Task: estimate the r2SCAN meta-GGA result for InBN2 (P3m1) (same cell size and shape as GaBN2).
Answer: m_e* 0.32 m_e

Task: estimate the mTASK result for LiCd2ScTe4 (I-42m).
Answer: m_e* 0.52 m_e

Q: What does PBEsol+D3(BJ)+SOC give for Kr (krypton) (Fm-3m)?
A: The m_e* is 0.52 m_e.
In the lab, Kr (solid, Fm-3m) shows an electron mass of 0.5 m_e (from Wannier series of methyl iodide impurity, impurity absorption spectra).

Task: estimate the MS2 result for CdSiCl6 (R-3).
Answer: m_e* 0.51 m_e

Q: What does WC give for Li9NO3 (Pm-3m)?
A: The m_e* is 0.45 m_e.

Q: What does BEEF-vdW give for theta-Al2O3 (C2/m) (+2.4% uniaxial strain along [100])?
A: The m_e* is 0.38 m_e.

Q: What does optPBE-vdW give for C2H6O6 (P21/c) (remark: doubtful: it relaxed to a cell whose proportions differ from the given one's by over 8%)?
A: The m_e* is 4.11 m_e.

Q: What does DFT (PBEsol) give for GaAl2Sb3 (P3m1)?
A: The m_e* is 0.05 m_e.